Simulation summary

Calculations on a (100)-oriented surface of ordered Mg₀.₆Zn₀.₄O (space group #12) (t_film = 4.4 Å) with DFT-PBE yield a mean NN distance of 1.909 Å, a slab thickness between the outermost nuclei of 3.021 Å and a separation of the closest pair of atoms of 1.881 Å.

Calculations on a sheet of IrAsI (space group #156) (3 monolayers) with optB88-vdW (remark: doubtful) yield a work function φ of 4.4 eV.

Calculations on ordered Mo₀.₈₇₅W₀.₁₂₅ (space group #229) with TPSS yield a density of electronic states g(E) within roughly 0.4 eV on either side of the Fermi level of 0.626 states/eV per atom.

Calculations on a (112̄0)-oriented surface of Ga₃PAsSb (space group #156) (t_film = 4.1 Å) with DFT-PBEsol yield a VBM depth below vacuum of 5.2 eV.

Calculations on ordered MgSn₀.₅Ge₀.₅O₃ (space group #146) with DFT-PBEsol yield a mean atomic volume of 10 Å³ per atom.

With DFT (LDA), we obtain for the (001) surface of Pt2Ni3Cu (space group P2/m) (6.2 Å film) a work function φ of 5.8 eV.

Calculations on Co2Ni3 (space group Immm) with PET-OMat-S (machine-learned potential) yield a ΔHf of 0.0 eV atom⁻¹.

Calculations on a (110)-oriented surface of CaF2-type platinum dialuminide (t_film = 8.3 Å) with DFT-PBEsol yield a surface formation energy of 1.5 J m-2.

With DFT-PBE, we obtain for a sheet of WMoS4 an EA of 4.1 eV.

Calculations on a (100)-oriented surface of ordered Ni₂Ge₀.₅Si₀.₅ (space group #31) (t_film = 7.5 Å) with DFT-PBEsol yield a surface formation energy of 2.0 J m-2.

Calculations on a (100)-oriented surface of ordered Zr₀.₅Ti₀.₅O₂ (space group #119) (t_film = 5.8 Å) with PBEsol+U (remark: doubtful: it includes the strain energy of another functional's geometry) yield a surface formation energy of 0.9 J m-2.

With DFT-r2SCAN, we obtain for P_O in a sheet of stannic oxide (x_P = 12.5%) a net μ_spin per cell of 1 Bohr magnetons and a maximum atom-resolved spin moment of 0.321 Bohr magnetons.